First-principles data

At the scalar-relativistic MP2 level, a single gas-phase pair of neutral Sc and Sb atoms (lowest state identified, spin-unrestricted SCF) (remark: unlike r2SCAN's) shows a N_α − N_β at R = 1.4 Å of 0.00 and a N_α − N_β at R = 1.5 Å of 0.00.
According to scalar-relativistic r2SCAN, a single gas-phase pair of neutral Be and Tc atoms (lowest state identified, spin-unrestricted SCF) has a N_α − N_β at R = 0.1 Å of 1, a N_α − N_β at R = 0.125 Å of 1, a N_α − N_β at R = 0.15 Å of 1, a N_α − N_β at R = 0.2 Å of 1, a N_α − N_β at R = 0.25 Å of 1 and a N_α − N_β at R = 0.3 Å of 1.
According to scalar-relativistic r2SCAN, a single gas-phase pair of neutral He and S atoms (lowest state identified, spin-unrestricted SCF) has a N_α − N_β at R = 0.25 Å of 0.00, a N_α − N_β at R = 0.3 Å of 0.00, a N_α − N_β at R = 0.35 Å of 0.00, a N_α − N_β at R = 0.4 Å of 0.00, a N_α − N_β at R = 0.45 Å of 0.00 and a N_α − N_β at R = 0.5 Å of 0.00.
According to scalar-relativistic r2SCAN, an isolated pair of neutral La and Hg atoms (lowest electronic state found, spin-unrestricted) has a N_α − N_β at R = 0.9 Å of 3, a N_α − N_β at R = 1.1 Å of 1, a N_α − N_β at R = 1.2 Å of 1, a N_α − N_β at R = 1.3 Å of 1, a N_α − N_β at R = 1.4 Å of 1 and a N_α − N_β at R = 1.5 Å of 1.
According to scalar-relativistic MP2, the isolated neutral La–La diatomic system (lowest state identified, spin-unrestricted SCF) (remark: less sure, as one determinant describes the pair poorly; unlike r2SCAN's) has a N_α − N_β at R = 1.3 Å of 0.00.
At the scalar-relativistic r2SCAN level, the isolated neutral B–B diatomic system (lowest state identified, spin-unrestricted SCF) shows a N_α − N_β at R = 0.6 Å of 0.00, a N_α − N_β at R = 0.7 Å of 0.00, a N_α − N_β at R = 0.8 Å of 0.00, a N_α − N_β at R = 0.9 Å of 0.00, a N_α − N_β at R = 1 Å of 4 and a N_α − N_β at R = 1.1 Å of 4.
At the scalar-relativistic MP2 level, a single gas-phase pair of neutral Ca and W atoms (lowest state identified, spin-unrestricted SCF) (remark: unlike r2SCAN's) shows a N_α − N_β at R = 1.4 Å of 2, a N_α − N_β at R = 1.5 Å of 2, a N_α − N_β at R = 1.6 Å of 2, a N_α − N_β at R = 1.8 Å of 2 and a N_α − N_β at R = 2.2 Å of 6.
According to scalar-relativistic r2SCAN, a single gas-phase pair of neutral Cr and Zn atoms (lowest state identified, spin-unrestricted SCF) (remark: spin-contaminated, so the true ground state's may differ) has a N_α − N_β at R = 0.5 Å of 2, a N_α − N_β at R = 1.2 Å of 2 and a N_α − N_β at R = 1.3 Å of 4.
According to scalar-relativistic r2SCAN, an isolated pair of neutral Br and Rb atoms (lowest electronic state found, spin-unrestricted) has a N_α − N_β at R = 1.4 Å of 0.00, a N_α − N_β at R = 1.5 Å of 2, a N_α − N_β at R = 1.6 Å of 2, a N_α − N_β at R = 1.8 Å of 0.00, a N_α − N_β at R = 2 Å of 0.00 and a N_α − N_β at R = 2.2 Å of 0.00.
According to scalar-relativistic LDA, a single gas-phase pair of neutral Al and Cr atoms (lowest state identified, spin-unrestricted SCF) (remark: unlike r2SCAN's) has a N_α − N_β at R = 0.9 Å of 1.
At the scalar-relativistic CCSD(T) level, an isolated pair of neutral Pd and Lu atoms (lowest electronic state found, spin-unrestricted) (remark: unlike r2SCAN's) shows a N_α − N_β at R = 0.9 Å of 1.
At the scalar-relativistic r2SCAN level, an isolated pair of neutral Cl and Cr atoms (lowest electronic state found, spin-unrestricted) shows a N_α − N_β at R = 0.2 Å of 1, a N_α − N_β at R = 0.25 Å of 1, a N_α − N_β at R = 0.3 Å of 1, a N_α − N_β at R = 0.35 Å of 1, a N_α − N_β at R = 0.4 Å of 3 and a N_α − N_β at R = 0.45 Å of 1.
At the scalar-relativistic ωB97M-V level, an isolated pair of neutral He and La atoms (lowest electronic state found, spin-unrestricted) (remark: unlike r2SCAN's) shows a N_α − N_β at R = 2.4 Å of 1, a N_α − N_β at R = 2.6 Å of 1, a N_α − N_β at R = 2.8 Å of 1, a N_α − N_β at R = 3 Å of 1 and a N_α − N_β at R = 3.25 Å of 1.
At the scalar-relativistic r2SCAN level, a single gas-phase pair of neutral K and Te atoms (lowest state identified, spin-unrestricted SCF) shows a N_α − N_β at R = 0.7 Å of 3, a N_α − N_β at R = 0.8 Å of 3, a N_α − N_β at R = 0.9 Å of 1, a N_α − N_β at R = 1 Å of 1, a N_α − N_β at R = 1.1 Å of 1 and a N_α − N_β at R = 1.2 Å of 1.
At the scalar-relativistic ωB97M-V level, an isolated pair of neutral Be and Tl atoms (lowest electronic state found, spin-unrestricted) (remark: unlike r2SCAN's) shows a N_α − N_β at R = 1.8 Å of 1.
At the scalar-relativistic r2SCAN level, a single gas-phase pair of neutral Kr and Ta atoms (lowest state identified, spin-unrestricted SCF) shows a N_α − N_β at R = 2.4 Å of 5, a N_α − N_β at R = 2.6 Å of 3, a N_α − N_β at R = 2.8 Å of 3, a N_α − N_β at R = 3 Å of 3, a N_α − N_β at R = 3.25 Å of 3 and a N_α − N_β at R = 3.5 Å of 3.